Calculated properties

r2SCAN meta-GGA run on Cs2Na10Pt13Cu10 (C2/m) finished: bulk modulus = 35 GPa
GGA-PBEsol run on Hf2V2C3As (P63/mmc) finished: bulk modulus = 231 GPa